1. Pmc21 AlGaN2(010) on Fm-3m Rh(100): r²SCAN+rVV10 (remark: an idealized interface; this method failed its lab check) ion-clamped inverse interfacial capacitance Ci⁻¹ -1.9 m²/F, EOT increase with ions held fixed -0.6 Å
2. HfO2(001) (P4_2/nmc)/Ag2O3(010) (Fdd2): r²SCAN+rVV10 with HSE06 band edges barrier height for holes going from HfO2 to Ag2O3 -0.80 eV, barrier height for electrons going from Ag2O3 to HfO2 3.80 eV
3. Zr5Ge3(10-11) (P6_3/mcm)/Dy(0001) (P6_3/mmc) interface: r²SCAN+rVV10 work of separation 2.73 J m-2, shortest interatomic distance across the interface 2.86 Å, junction contact potential 0.17 eV
4. Pmc21 AlGaN2(010) on Pnma NiSi(011): r²SCAN+rVV10 (remark: this method missed its lab check) film's static dielectric constant along the surface normal 8.76
5. film of Ra(111) (Im-3m) on SrSiO3(10-1) (C2/c): r²SCAN+rVV10 with HSE06 band edges (remark: this method failed a lab check: a barrier's change between two metals on one substrate) barrier height ΦBn 0.67 eV, barrier height ΦBp 5.79 eV
6. AgI(110) (F-43m)/ZnSnSb2(110) (I-42d): r²SCAN+rVV10 (remark: not checked against measurements) barrier height for holes going from AgI to ZnSnSb2 -0.91 eV, barrier height for electrons going from ZnSnSb2 to AgI 0.58 eV
7. SrHfO3(001) (orthorhombic perovskite structure)–Ga(010) interface: r²SCAN+rVV10 film–substrate separation 1.84 Å
8. ScSi/Si(110) contact, with interfacial F: r²SCAN with HSE06 band edges (remark: this method failed its lab check) barrier height ΦBn 0.41 eV, barrier height ΦBp 0.71 eV
9. BaMg2P2(0001) (P-3m1)/CdSe(111)A (F-43m) interface: r²SCAN+rVV10 work of separation 1.14 J m-2, shortest interatomic distance across the interface 2.66 Å, interface dipole barrier -0.66 eV
10. ErSi/Si(110) contact: r²SCAN with HSE06 band edges (remark: this method failed its lab check; 4f levels left out) barrier height ΦBn 0.51 eV, barrier height ΦBp 0.61 eV; vs experiment: ErSi on Si: Schottky barrier for electrons = 0.28 eV (film, to inversion layer on p-type Si), Schottky barrier for holes = 0.84 eV (p-type substrate)
11. Fm-3m Co2FeAl(110) on P-4m2 AlInAs2(100) [zincblende (110)]: r²SCAN+rVV10 with HSE06 band edges (remark: this method failed a lab check: a barrier's change between two metals on one substrate) barrier height ΦBn 0.50 eV, barrier height ΦBp 0.90 eV
12. TaSi2/Si(001) contact, with interfacial Mg: r2SCAN meta-GGA specific interface energy γi 1.54 J m-2